Calculated properties

1. Si2H6 adsorbed on silicon (100)-(2×1) with one OH and one H on every dimer, the OH groups lined up on the same side of the row, associative (non-dissociative) adsorption at 0.85 nm⁻²: r2SCAN+rVV10 (remark: at best metastable, as a reacted form is lower in r2SCAN+rVV10) surface preparation energy (distortion to the adsorption geometry) 0.07 eV, deformation energy of the adsorbate 0.05 eV, interaction energy between the deformed adsorbate and the deformed surface -0.50 eV, ΔEc,nl on adsorption (nonlocal dispersion term) -0.28 eV
2. Mo(CO)6 on fluorinated monoclinic HfO2(-111) with 18.3 F/nm², associative (non-dissociative) adsorption at 0.76 nm⁻²: r2SCAN+rVV10 (remark: the surface is metastable, as it has a lower form; a bond of the surface opens) surface preparation energy (distortion to the adsorption geometry) 0.33 eV, deformation energy of the adsorbate 0.08 eV, interaction energy between the deformed adsorbate and the deformed surface -1.11 eV, ΔEc,nl on adsorption (nonlocal dispersion term) -0.47 eV
3. TaCl5 on α-quartz SiO2(0001) with 9.7 geminal silanols per nm², associative (non-dissociative) adsorption at 0.70 nm⁻²: r2SCAN+rVV10 surface preparation energy (distortion to the adsorption geometry) 0.41 eV, deformation energy of the adsorbate 0.46 eV, interaction energy between the deformed adsorbate and the deformed surface -1.90 eV, ΔEc,nl on adsorption (nonlocal dispersion term) -0.44 eV, ΔZPVE upon adsorption 0.02 eV, highest harmonic vibrational frequency of the adsorbate 406 cm^-1
4. Hf(OtBu)4 adsorbed on amorphous Al2O3 with 7.2 OH per nm², coverage 0.45 per nm², intact: r2SCAN+rVV10 (remark: partly dissociated, with a bond stretched by over 18%; one small patch, and a learned potential made the glass; the surface is metastable, as it has a lower form; a bond of the surface opens) surface preparation energy (distortion to the adsorption geometry) 1.58 eV, deformation energy of the adsorbate 2.48 eV, interaction energy between the deformed adsorbate and the deformed surface -6.19 eV, ΔEc,nl on adsorption (nonlocal dispersion term) -1.16 eV